ZrTaSi2 [P4/mmm]
functional: PET-OMat-S (machine-learned potential)
bulk modulus: 135 GPa

ordered Sn<sub>0.25</sub>Si<sub>0.75</sub> [P3m1], constrained to the GeSi<sub>3</sub> lattice
functional: PET-MAD-S 1.6 (machine-learned potential)
bulk modulus: 120 GPa

copper monoxide [P4<sub>2</sub>/mmc]
functional: PBEsol
bulk modulus: 164 GPa

ordered Ta<sub>0.5</sub>Nb<sub>0.5</sub>Sb [P1], P1 ordering
functional: PET-OMat-S+D3(BJ) (machine-learned potential)
bulk modulus: 143 GPa